{"formula": "monoclinic gallia", "case": "Ca-Cl pair (CaGa–ClO), charge +1, spin 1/2, on the O site with 3 Ga at a mean 1.91 Å and the Ga site with 6 O at a mean 2.00 Å, about C1 symmetry, nucleus: Ca with 5 O at 2.11 to 2.36 Å and 1 Cl at 2.55 Å, part of the defect, 2.36 Å from the atom with the most spin", "xc": "r2SCAN on HSE06 geometries", "remark": "the sign means little, as η is near 1", "quadrupole coupling eQVzz/h of ⁴³Ca [MHz]": -4.05}